Calculated properties

Calculations on Nb substituting for Zr in Zr2N (P42/mnm) (25% Nb) with DFT-PBEsol yield an a of 5.297 Å, a lattice constant c of 3.225 Å, an average nearest-neighbor distance at the 3-coordinate dopant site of 2.161 Å and a volume change per atom of -4.270 %.

Calculations on rhombohedral BiNaSSe(11-20) surface (R3m) (6.1 Å slab) with DFT-PBEsol yield an electron affinity of 3.96 eV.

With DFT-PBEsol, we obtain for hexagonal ordered Hf0.5Ti0.5N(11-20) surface (P-6m2) (9.1 Å slab) a D(E) averaged from about 0.2 eV below to about 0.2 eV above EF of 0.589 states/eV per atom.

Calculations on hexagonal Ag3Ge(11-20) surface (P-6m2) (8.6 Å slab) with DFT-PBE yield a calculated energy band gap of 0.00 eV.

With HSE06@PBE, we obtain for a freestanding sheet of hexagonal ordered In0.5Ga0.5Se (P63mc) (thickness 1 layer) a calculated min. direct gap of 2.425 eV.

With HSE06@PBE, we obtain for the (11-20) surface of Zn2SeTe (P3m1) (6.3 Å film) an ionization potential of 6.19 eV.

Calculations on rhombohedral CNTi2 (R-3m) with DFT-PBEsol yield a formation energy from the elements of -1.48 eV per atom.

Calculations on a freestanding sheet of orthorhombic Br2CrGaS2 (Pmm2) (2-layer-thick film) with DFT-PBEsol yield a total magnetic moment per atom of 0.50 μB per atom.

Calculations on InAlAsSb (Pmm2) with DFT-PBEsol yield a calculated energy band gap of 0.18 eV.

Calculations on a bromine substitutional on sulfur (site 2 of 2) in alpha-NaS (x_Br = 5.56%) with HSE03 yield a maximum site-projected spin moment of 0.113 μ_B.

With DFT-PBE, we obtain for SrMgCuSb2 (P3m1) a D(E) averaged from about 0.4 eV below to about 0.4 eV above EF of 0.425 states/eV per atom.

Calculations on a cadmium substitutional on indium (site 2 of 2) in rhombohedral ordered In0.5Ga0.5P (R3m) (biaxially strained by -1% in the (0001) plane ({111} in cubic notation), substituted fraction 1/8) with DFT (LDA) (remark: doubtful) yield a total spin magnetic moment of the cell of 0.324 μ_B and a maximum site-projected spin moment of 0.069 μ_B.